First-principles data

We ran HSE06 on Sr2ScGaO5 (Ima2) and found that its minimum vertical separation between the two lowest conduction bands near the CBM (HSE06, up to 5 eV) is 1.09 eV.
We ran HSE06 on GdInO3 (P63cm) (carriers: electrons) (remark: without spin-orbit coupling) and found that its minimum vertical separation between the two lowest conduction bands near the CBM (HSE06, up to 5 eV) is 0.92 eV.
When thortveitite-type calcium pyroarsenate (No. 12) is calculated with HSE06, the minimum vertical separation between the two lowest conduction bands near the CBM (HSE06, up to 5 eV) is 2.74 eV.
We ran HSE06 on Mg2TeO5 (No. 15) and found that its minimum vertical separation between the two lowest conduction bands near the CBM (HSE06, up to 5 eV) is 2.08 eV.
When monoclinic indium tantalate is calculated with HSE06, the minimum vertical separation between the two lowest conduction bands near the CBM (HSE06, up to 5 eV) is 0.13 eV.
We ran HSE06 on lanthanum oxyorthosilicate (La2SiO5) (No. 14) and found that its minimum vertical separation between the two lowest conduction bands near the CBM (HSE06, up to 5 eV) is 0.32 eV.
When RaSrTi2O6 (P4/mmm) is calculated with HSE06, the minimum vertical separation between the two lowest conduction bands near the CBM (HSE06, up to 5 eV) is 0.00 eV.
We ran HSE06 on Bi6TeO12 (R-3) and found that its minimum vertical separation between the two lowest conduction bands near the CBM (HSE06, up to 5 eV) is 0.40 eV.
When Ca2BiO2(AsO4) (Cmc21) is calculated with HSE06, the minimum vertical separation between the two lowest conduction bands near the CBM (HSE06, up to 5 eV) is 0.86 eV.
We ran HSE06 on MgSn(AsO4)2 (C2/m) and found that its minimum vertical separation between the two lowest conduction bands near the CBM (HSE06, up to 5 eV) is 2.92 eV.
We ran HSE06 on YSc3O6 (Ia-3) (carriers: electrons) and found that its minimum vertical separation between the two lowest conduction bands near the CBM (HSE06, up to 5 eV) is 0.60 eV.
When LaZn2PN4 (No. 121) is calculated with HSE06, the minimum vertical separation between the two lowest conduction bands near the CBM (HSE06, up to 5 eV) is 1.45 eV.
We ran HSE06 on BaMgO2 (P3121) and found that its minimum vertical separation between the two lowest conduction bands near the CBM (HSE06, up to 5 eV) is 0.98 eV.
When ZrSi2O6 (C2/c) is calculated with HSE06, the minimum vertical separation between the two lowest conduction bands near the CBM (HSE06, up to 5 eV) is 0.00 eV.
We ran HSE06 on dolomite-type MgSn(BO3)2 and found that its minimum vertical separation between the two lowest conduction bands near the CBM (HSE06, up to 5 eV) is 2.68 eV.
We ran HSE06 on ZnHfN2 (No. 156) and found that its minimum vertical separation between the two lowest conduction bands near the CBM (HSE06, up to 5 eV) is 1.75 eV.
When Sr2PbO4 (Pbam) is calculated with HSE06, the minimum vertical separation between the two lowest conduction bands near the CBM (HSE06, up to 5 eV) is 1.14 eV.
We ran HSE06 on Lu3NbO7 (No. 20) and found that its minimum vertical separation between the two lowest conduction bands near the CBM (HSE06, up to 5 eV) is 0.19 eV.
We ran HSE06 on ordered InAs0.5P0.5 (No. 115) (carriers: electrons) and found that its minimum vertical separation between the two lowest conduction bands near the CBM (HSE06, up to 5 eV) is 1.34 eV.
We ran HSE06 on BiMg2O2(AsO4) (Cmcm) and found that its minimum vertical separation between the two lowest conduction bands near the CBM (HSE06, up to 5 eV) is 0.87 eV.
We ran HSE06 on ordered In0.5Ga0.5N (No. 26) and found that its minimum vertical separation between the two lowest conduction bands near the CBM (HSE06, up to 5 eV) is 2.85 eV.
When indium niobate (InNbO4) (No. 13) is calculated with HSE06, the minimum vertical separation between the two lowest conduction bands near the CBM (HSE06, up to 5 eV) is 0.10 eV.
We ran HSE06 on silver nitrate (AgNO3) (No. 167) and found that its minimum vertical separation between the two lowest conduction bands near the CBM (HSE06, up to 5 eV) is 0.00 eV.
When MgAl2GeN4 (No. 7) is calculated with HSE06, the minimum vertical separation between the two lowest conduction bands near the CBM (HSE06, up to 5 eV) is 1.72 eV.